DFT results

gas-phase oxidative addition Ru(tmm)(CO)2 + CH3CH2I → Ru(C2H5)(tmm)I(CO)2, tmm: trimethylenemethane by transition-state theory with Eckart tunneling on PBE0-D3(BJ)//ωB97X-D3(BJ) (remark: the same calculation in ωB97M-V missed its lab check on rates; may be far slower at low pressure; backside and radical paths weren't searched) → log10 rate constant (cm3 molecule-1 s-1, 100 °C, high-P limit) -23.1, log10 rate constant (cm3 molecule-1 s-1, 200 °C, high-P limit) -21.5, log10 rate constant (cm3 molecule-1 s-1, 300 °C, high-P limit) -20.4, log10 rate constant (cm3 molecule-1 s-1, 400 °C, high-P limit) -19.6
homogeneous gas reaction in which SiH2Cl2 and SiH2I2 swap ligands to yield SiHCl2I and SiH3I by transition-state theory with Eckart tunneling on ωB97M-V//ωB97X-D3(BJ) (remark: not checked against measurements) → log10 rate constant (cm3 molecule-1 s-1, 100 °C, high-P limit) -39.4, log10 rate constant (cm3 molecule-1 s-1, 200 °C, high-P limit) -34.1, log10 rate constant (cm3 molecule-1 s-1, 300 °C, high-P limit) -30.7, log10 rate constant (cm3 molecule-1 s-1, 400 °C, high-P limit) -28.3
gas-phase protolytic ligand exchange between TiF4 and (CH3)3CNH2 forming Ti((CH3)3CNH)F3 and HF by transition-state theory with Eckart tunneling on PW6B95-D3(BJ)//ωB97X-D3(BJ) (remark: the same calculation in ωB97M-V missed its lab check on rates) → log10 rate constant (cm3 molecule-1 s-1, 100 °C, high-P limit) -23.4, log10 rate constant (cm3 molecule-1 s-1, 200 °C, high-P limit) -21.5, log10 rate constant (cm3 molecule-1 s-1, 300 °C, high-P limit) -20.3, log10 rate constant (cm3 molecule-1 s-1, 400 °C, high-P limit) -19.4
homogeneous gas reaction in which TiBr4 and Zn(C2H5)2 swap ligands to yield Ti(C2H5)Br3 and Zn(C2H5)Br by transition-state theory with Eckart tunneling on PW6B95-D3(BJ)//ωB97X-D3(BJ) (remark: not checked against measurements; part of the path wasn't followed, so the barrier may be higher; overstated, as the saddle lies below the reactants) → log10 rate constant (cm3 molecule-1 s-1, 100 °C, high-P limit) -14.2, log10 rate constant (cm3 molecule-1 s-1, 200 °C, high-P limit) -14.5, log10 rate constant (cm3 molecule-1 s-1, 300 °C, high-P limit) -14.6, log10 rate constant (cm3 molecule-1 s-1, 400 °C, high-P limit) -14.6
gas-phase metathesis of NbCl5 with SiH3N(CH3)2 to form Nb(N(CH3)2)Cl4 and SiH3Cl by transition-state theory with Eckart tunneling on ωB97M-V//ωB97X-D3(BJ) (remark: not checked against measurements) → log10 rate constant (cm3 molecule-1 s-1, 100 °C, high-P limit) -18.6, log10 rate constant (cm3 molecule-1 s-1, 200 °C, high-P limit) -18.1, log10 rate constant (cm3 molecule-1 s-1, 300 °C, high-P limit) -17.7, log10 rate constant (cm3 molecule-1 s-1, 400 °C, high-P limit) -17.4
the gas-phase ligand exchange Si(CH3)3(N(CH3)2) + SiH2Cl2 → SiCl(CH3)3 + SiH2ClN(CH3)2 by transition-state theory with Eckart tunneling on PW6B95-D3(BJ)//ωB97X-D3(BJ) (remark: not checked against measurements) → log10 rate constant (cm3 molecule-1 s-1, 100 °C, high-P limit) -27.7, log10 rate constant (cm3 molecule-1 s-1, 200 °C, high-P limit) -25.4, log10 rate constant (cm3 molecule-1 s-1, 300 °C, high-P limit) -23.8, log10 rate constant (cm3 molecule-1 s-1, 400 °C, high-P limit) -22.7
the gas-phase ligand exchange WCl5 + SiH(CH3)3 → WHCl4 + SiCl(CH3)3 by transition-state theory with Eckart tunneling on r²SCAN-D4//ωB97X-D3(BJ) (remark: not checked against measurements; strong spin-orbit coupling is left out) → log10 rate constant (cm3 molecule-1 s-1, 100 °C, high-P limit) -19.3, log10 rate constant (cm3 molecule-1 s-1, 200 °C, high-P limit) -18.4, log10 rate constant (cm3 molecule-1 s-1, 300 °C, high-P limit) -17.7, log10 rate constant (cm3 molecule-1 s-1, 400 °C, high-P limit) -17.3
gas-phase protolysis Ru(C2H5)Cp(CO)2 + HCOOH → Ru(HCOO)Cp(CO)2 + C2H6 by transition-state theory with Eckart tunneling on r²SCAN-D4//ωB97X-D3(BJ) (remark: the same calculation in ωB97M-V missed its lab check on rates; one step's saddle wasn't found in DFT) → log10 rate constant (cm3 molecule-1 s-1, 100 °C, high-P limit) -28.7, log10 rate constant (cm3 molecule-1 s-1, 200 °C, high-P limit) -25.8, log10 rate constant (cm3 molecule-1 s-1, 300 °C, high-P limit) -23.9, log10 rate constant (cm3 molecule-1 s-1, 400 °C, high-P limit) -22.5
gas-phase ligand exchange Ti(N(CH3)2)4 + Si2H6 → TiH(N(CH3)2)3 + CH3N(CH3)SiH2SiH3 by transition-state theory with Eckart tunneling on PBE0-D3(BJ)//ωB97X-D3(BJ) (remark: not checked against measurements) → log10 rate constant (cm3 molecule-1 s-1, 100 °C, high-P limit) -21.3, log10 rate constant (cm3 molecule-1 s-1, 200 °C, high-P limit) -20.1, log10 rate constant (cm3 molecule-1 s-1, 300 °C, high-P limit) -19.2, log10 rate constant (cm3 molecule-1 s-1, 400 °C, high-P limit) -18.6
the gas-phase ligand exchange IrCl3 + Si2H6 → IrHCl2 + SiH3SiH2Cl by transition-state theory with Eckart tunneling on r²SCAN-D4//ωB97X-D3(BJ) (remark: not checked against measurements; in ωB97M-V at 300 °C it's limited by collisions, so only an upper bound; overstated, as the saddle lies below the reactants; strong spin-orbit coupling is left out) → log10 rate constant (cm3 molecule-1 s-1, 100 °C, high-P limit) -9.5, log10 rate constant (cm3 molecule-1 s-1, 200 °C, high-P limit) -9.5, log10 rate constant (cm3 molecule-1 s-1, 300 °C, high-P limit) -9.4, log10 rate constant (cm3 molecule-1 s-1, 400 °C, high-P limit) -9.4
insertion channel of the gas-phase SiF2 + PtCl2(CO)2 reaction leading to Pt(SiClF2)Cl(CO)2 by transition-state theory with Eckart tunneling on r²SCAN-D4//ωB97X-D3(BJ) (remark: the same calculation in ωB97M-V missed its lab check on rates; a lower saddle may exist; overstated, as the saddle lies below the reactants; may be far slower at low pressure) → log10 rate constant (cm3 molecule-1 s-1, 100 °C, high-P limit) -11.0, log10 rate constant (cm3 molecule-1 s-1, 200 °C, high-P limit) -11.8, log10 rate constant (cm3 molecule-1 s-1, 300 °C, high-P limit) -12.2, log10 rate constant (cm3 molecule-1 s-1, 400 °C, high-P limit) -12.5
the gas-phase ligand exchange RhCp(CO)2 + AlCl3 → RhCl(CO)2 + AlCpCl2 by transition-state theory with Eckart tunneling on PW6B95-D3(BJ)//ωB97X-D3(BJ) (remark: not checked against measurements; in ωB97M-V at 300 °C it's limited by the products' separation, so only an upper bound) → log10 rate constant (cm3 molecule-1 s-1, 100 °C, high-P limit) -28.0, log10 rate constant (cm3 molecule-1 s-1, 200 °C, high-P limit) -23.8, log10 rate constant (cm3 molecule-1 s-1, 300 °C, high-P limit) -21.0, log10 rate constant (cm3 molecule-1 s-1, 400 °C, high-P limit) -19.1
the gas-phase ligand exchange WOF4 + Si2H6 → WH(O)F3 + SiH3SiH2F by transition-state theory with Eckart tunneling on PW6B95-D3(BJ)//ωB97X-D3(BJ) (ωB97X-V for some structures) (remark: not checked against measurements) → log10 rate constant (cm3 molecule-1 s-1, 100 °C, high-P limit) -24.7, log10 rate constant (cm3 molecule-1 s-1, 200 °C, high-P limit) -22.5, log10 rate constant (cm3 molecule-1 s-1, 300 °C, high-P limit) -21.0, log10 rate constant (cm3 molecule-1 s-1, 400 °C, high-P limit) -19.9
gas-phase abstraction Cu(iPr-amd) + H → Cu(CH3CH(CH3)NC(CH2)NCH(CH3)CH3) + H2, iPr-amd: N,N'-diisopropylacetamidinate by transition-state theory with Eckart tunneling on PBE0-D3(BJ)//ωB97X-D3(BJ) (remark: not checked against measurements) → log10 rate constant (cm3 molecule-1 s-1, 100 °C, high-P limit) -13.4, log10 rate constant (cm3 molecule-1 s-1, 200 °C, high-P limit) -12.9, log10 rate constant (cm3 molecule-1 s-1, 300 °C, high-P limit) -12.6, log10 rate constant (cm3 molecule-1 s-1, 400 °C, high-P limit) -12.3
the gas-phase silylation VOCl3 + Si2H6 → VO(SiH3)Cl2 + SiH3Cl by transition-state theory with Eckart tunneling on PW6B95-D3(BJ)//ωB97X-D3(BJ) (remark: not checked against measurements) → log10 rate constant (cm3 molecule-1 s-1, 100 °C, high-P limit) -32.2, log10 rate constant (cm3 molecule-1 s-1, 200 °C, high-P limit) -28.4, log10 rate constant (cm3 molecule-1 s-1, 300 °C, high-P limit) -26.0, log10 rate constant (cm3 molecule-1 s-1, 400 °C, high-P limit) -24.3
homogeneous gas reaction in which BCl3 and Al(CH3)3 swap ligands to yield BCl2CH3 and Al(CH3)2Cl by transition-state theory with Eckart tunneling on CCSD(T)//ωB97X-D3(BJ) (remark: not checked against measurements; overstated, as the saddle lies below the reactants) → log10 rate constant (cm3 molecule-1 s-1, 100 °C, high-P limit) -16.0, log10 rate constant (cm3 molecule-1 s-1, 200 °C, high-P limit) -15.7, log10 rate constant (cm3 molecule-1 s-1, 300 °C, high-P limit) -15.4, log10 rate constant (cm3 molecule-1 s-1, 400 °C, high-P limit) -15.2
homogeneous gas reaction in which MoF6 and Zn(C2H5)2 swap ligands to yield Mo(C2H5)F5 and Zn(C2H5)F by transition-state theory with Eckart tunneling on ωB97M-V//ωB97X-D3(BJ) (remark: not checked against measurements) → log10 rate constant (cm3 molecule-1 s-1, 100 °C, high-P limit) -20.9, log10 rate constant (cm3 molecule-1 s-1, 200 °C, high-P limit) -19.7, log10 rate constant (cm3 molecule-1 s-1, 300 °C, high-P limit) -18.9, log10 rate constant (cm3 molecule-1 s-1, 400 °C, high-P limit) -18.4
gas-phase reaction Si(CH3)3(N(CH3)2) + Si(OH)(OSiH3)3 → Si(OH)(CH3)3 + Si(OSiH3)3(N(CH3)2), second reactant: a molecular model of a lone silanol; surface modeled: silica by transition-state theory with Eckart tunneling on PBE0-D3(BJ)//ωB97X-D3(BJ) (remark: not checked against measurements; part of the path wasn't followed, so the barrier may be higher) → log10 rate constant (cm3 molecule-1 s-1, 100 °C, high-P limit) -30.2, log10 rate constant (cm3 molecule-1 s-1, 200 °C, high-P limit) -27.9, log10 rate constant (cm3 molecule-1 s-1, 300 °C, high-P limit) -26.4, log10 rate constant (cm3 molecule-1 s-1, 400 °C, high-P limit) -25.2
gas-phase proton-transfer reaction MoO2Br2 + CH3OH → MoO2(CH3O)Br + HBr by transition-state theory with Eckart tunneling on PW6B95-D3(BJ)//ωB97X-D3(BJ) (remark: the same calculation in ωB97M-V missed its lab check on rates) → log10 rate constant (cm3 molecule-1 s-1, 100 °C, high-P limit) -19.8, log10 rate constant (cm3 molecule-1 s-1, 200 °C, high-P limit) -18.6, log10 rate constant (cm3 molecule-1 s-1, 300 °C, high-P limit) -17.8, log10 rate constant (cm3 molecule-1 s-1, 400 °C, high-P limit) -17.2
gas-phase reaction CH3CH2OH + Si(O)(OSiH3)3 → CH2CH2OH + Si(OH)(OSiH3)3, second reactant: a molecular model of a non-bridging oxygen, which is an Si-O radical; surface modeled: silica by transition-state theory with Eckart tunneling on PW6B95-D3(BJ)//ωB97X-D3(BJ) (remark: not checked against measurements; overstated, as the saddle lies below the reactants) → log10 rate constant (cm3 molecule-1 s-1, 100 °C, high-P limit) -13.2, log10 rate constant (cm3 molecule-1 s-1, 200 °C, high-P limit) -13.9, log10 rate constant (cm3 molecule-1 s-1, 300 °C, high-P limit) -14.3, log10 rate constant (cm3 molecule-1 s-1, 400 °C, high-P limit) -14.5
homogeneous gas reaction in which SiH2I2 and AlCl3 swap ligands to yield SiHClI2 and AlHCl2 by transition-state theory with Eckart tunneling on ωB97M-V//ωB97X-D3(BJ) (remark: not checked against measurements) → log10 rate constant (cm3 molecule-1 s-1, 100 °C, high-P limit) -24.7, log10 rate constant (cm3 molecule-1 s-1, 200 °C, high-P limit) -22.8, log10 rate constant (cm3 molecule-1 s-1, 300 °C, high-P limit) -21.5, log10 rate constant (cm3 molecule-1 s-1, 400 °C, high-P limit) -20.6
gas-phase reaction HfCp2Cl2 + Si(OH)(CH3)(OSiH3)2 → Hf(OSi(CH3)(OSiH3)2)Cp2Cl + HCl, second reactant: a molecular model of a silanol beside a methyl; surface modeled: a low-k organosilicate by transition-state theory with Eckart tunneling on PW6B95-D3(BJ)//ωB97X-D3(BJ) (remark: not checked against measurements; overstated, as the saddle lies below the reactants) → log10 rate constant (cm3 molecule-1 s-1, 100 °C, high-P limit) -16.2, log10 rate constant (cm3 molecule-1 s-1, 200 °C, high-P limit) -16.6, log10 rate constant (cm3 molecule-1 s-1, 300 °C, high-P limit) -16.8, log10 rate constant (cm3 molecule-1 s-1, 400 °C, high-P limit) -16.9
gas-phase ligand exchange SiH2I2 + SiH2Cl2 → SiH2ClI + SiH2ClI by transition-state theory with Eckart tunneling on r²SCAN-D4//ωB97X-D3(BJ) (remark: not checked against measurements) → log10 rate constant (cm3 molecule-1 s-1, 100 °C, high-P limit) -35.3, log10 rate constant (cm3 molecule-1 s-1, 200 °C, high-P limit) -30.9, log10 rate constant (cm3 molecule-1 s-1, 300 °C, high-P limit) -28.1, log10 rate constant (cm3 molecule-1 s-1, 400 °C, high-P limit) -26.1
gas-phase reaction Hf(MeCp)2(CH3)2 + Si(OH)2(OSiH3)2 → Hf(OSi(OH)(OSiH3)2)(MeCp)(CH3)2 + MeCpH, second reactant: a molecular model of a geminal silanol; surface modeled: silica; MeCpH: 1-methylcyclopentadiene by transition-state theory with Eckart tunneling on ωB97M-V//ωB97X-D3(BJ) (remark: not checked against measurements; part of the path wasn't followed, so the barrier may be higher) → log10 rate constant (cm3 molecule-1 s-1, 100 °C, high-P limit) -23.7, log10 rate constant (cm3 molecule-1 s-1, 200 °C, high-P limit) -22.5, log10 rate constant (cm3 molecule-1 s-1, 300 °C, high-P limit) -21.6, log10 rate constant (cm3 molecule-1 s-1, 400 °C, high-P limit) -21.0
the gas-phase silylation Rh(CH2CHCH2)3 + SiH4 → Rh(CH2CHCH2)2(SiH3) + CH3CHCH2 by transition-state theory with Eckart tunneling on ωB97M-V//ωB97X-D3(BJ) (remark: not checked against measurements; part of the path wasn't followed, so the barrier may be higher) → log10 rate constant (cm3 molecule-1 s-1, 100 °C, high-P limit) -21.5, log10 rate constant (cm3 molecule-1 s-1, 200 °C, high-P limit) -19.8, log10 rate constant (cm3 molecule-1 s-1, 300 °C, high-P limit) -18.7, log10 rate constant (cm3 molecule-1 s-1, 400 °C, high-P limit) -17.8
the gas-phase protolysis WOCl4 + HCOOH → WO(HCOO)Cl3 + HCl by transition-state theory with Eckart tunneling on CCSD(T)//ωB97X-D3(BJ) (remark: the same calculation in ωB97M-V missed its lab check on rates; overstated, as the saddle lies below the reactants; its basis overbinds saddles with such heavy atoms, so the barrier is probably too low) → log10 rate constant (cm3 molecule-1 s-1, 100 °C, high-P limit) -12.7, log10 rate constant (cm3 molecule-1 s-1, 200 °C, high-P limit) -12.9, log10 rate constant (cm3 molecule-1 s-1, 300 °C, high-P limit) -13.0, log10 rate constant (cm3 molecule-1 s-1, 400 °C, high-P limit) -13.1
vapor-phase oxidative addition (OA) step RhCl3 + HCl → RhHCl4 by transition-state theory with Eckart tunneling on CCSD(T)//ωB97X-D3(BJ) (remark: the same calculation in ωB97M-V missed its lab check on rates; a ground state's spin is unsure; needs a change of spin, so may be far slower; may be far slower at low pressure; a path in another spin may be far faster; its basis overbinds saddles with such heavy atoms, so the barrier is probably too low) → log10 of the high-pressure-limit rate constant (cm³ molecule⁻¹ s⁻¹) for the triplet pathway at 100 °C -26.5, log10 of the high-pressure-limit rate constant (cm³ molecule⁻¹ s⁻¹) for the triplet pathway at 200 °C -23.5, log10 of the high-pressure-limit rate constant (cm³ molecule⁻¹ s⁻¹) for the triplet pathway at 300 °C -21.5, log10 of the high-pressure-limit rate constant (cm³ molecule⁻¹ s⁻¹) for the triplet pathway at 400 °C -20.0
gas-phase proton-transfer reaction TaF5 + CH3OH → Ta(CH3O)F4 + HF by transition-state theory with Eckart tunneling on CCSD(T)//ωB97X-D3(BJ) (remark: the same calculation in ωB97M-V missed its lab check on rates; overstated, as the saddle lies below the reactants; its basis overbinds saddles with such heavy atoms, so the barrier is probably too low) → log10 rate constant (cm3 molecule-1 s-1, 100 °C, high-P limit) -12.3, log10 rate constant (cm3 molecule-1 s-1, 200 °C, high-P limit) -12.6, log10 rate constant (cm3 molecule-1 s-1, 300 °C, high-P limit) -12.8, log10 rate constant (cm3 molecule-1 s-1, 400 °C, high-P limit) -12.9
gas-phase silylation Ta((CH3)3CN)(N(CH3)2)3 + SiH4 → Ta((CH3)3CN)(N(CH3)2)2(SiH3) + HN(CH3)2 by transition-state theory with Eckart tunneling on PBE0-D3(BJ)//ωB97X-D3(BJ) (remark: not checked against measurements) → log10 rate constant (cm3 molecule-1 s-1, 100 °C, high-P limit) -27.0, log10 rate constant (cm3 molecule-1 s-1, 200 °C, high-P limit) -23.9, log10 rate constant (cm3 molecule-1 s-1, 300 °C, high-P limit) -21.9, log10 rate constant (cm3 molecule-1 s-1, 400 °C, high-P limit) -20.4
gas-phase reaction Hf(CH3O)3Cp + Si(OH)2(OSiH3)2 → Hf(OSi(OH)(OSiH3)2)(CH3O)3 + CpH, second reactant: a molecular model of a geminal silanol; surface modeled: silica by transition-state theory with Eckart tunneling on PBE0-D3(BJ)//ωB97X-D3(BJ) (remark: not checked against measurements) → log10 rate constant (cm3 molecule-1 s-1, 100 °C, high-P limit) -20.2, log10 rate constant (cm3 molecule-1 s-1, 200 °C, high-P limit) -19.9, log10 rate constant (cm3 molecule-1 s-1, 300 °C, high-P limit) -19.6, log10 rate constant (cm3 molecule-1 s-1, 400 °C, high-P limit) -19.4
gas-phase addition reaction of MoO2Cl2 with Si2H6 giving MoO(SiH3O)(SiH3)Cl2 by transition-state theory with Eckart tunneling on CCSD(T)//ωB97X-D3(BJ) (remark: not checked against measurements; may be far slower at low pressure; its basis overbinds saddles with such heavy atoms, so the barrier is probably too low) → log10 rate constant (cm3 molecule-1 s-1, 100 °C, high-P limit) -33.8, log10 rate constant (cm3 molecule-1 s-1, 200 °C, high-P limit) -29.8, log10 rate constant (cm3 molecule-1 s-1, 300 °C, high-P limit) -27.1, log10 rate constant (cm3 molecule-1 s-1, 400 °C, high-P limit) -25.3
the gas-phase reaction MoOF4 + cyclo[NHSiH2NHSiH2] → MoO(cyclo[NSiH2NHSiH2])F3 + HF, second reactant: a molecular model of a silazane ring of two Si; surface modeled: silicon nitride by transition-state theory with Eckart tunneling on r²SCAN-D4//ωB97X-D3(BJ) (ωB97X-V for some structures) (remark: not checked against measurements; a structure keeps a stray imaginary mode) → log10 rate constant (cm3 molecule-1 s-1, 100 °C, high-P limit) -17.2, log10 rate constant (cm3 molecule-1 s-1, 200 °C, high-P limit) -16.7, log10 rate constant (cm3 molecule-1 s-1, 300 °C, high-P limit) -16.3, log10 rate constant (cm3 molecule-1 s-1, 400 °C, high-P limit) -16.1